compound & symmetry & system & method & frequency at which the normalised accumulated lattice thermal conductivity reaches 50% [cm⁻¹] & frequency at which the normalised accumulated lattice thermal conductivity reaches 90% [cm⁻¹] \\
\hline
CaSn5Te6 & #12 & temp. 300 K & r²SCAN+rVV10 & 45 & 91 \\